Calculated properties

At the ωB97M-V//ωB97X-D3(BJ) level, gaseous Mn(CF3)(CO)5 (name: pentacarbonyl(trifluoromethyl)manganese) shows a Mn 3d share of the orbital emptied by vertical ionization of 77 %, a O 2p share of the orbital emptied by vertical ionization of 12 %, a C 2p share of the orbital emptied by vertical ionization of 8 % and a root-mean-square radius of the orbital emptied by vertical ionization of 1.4 Å.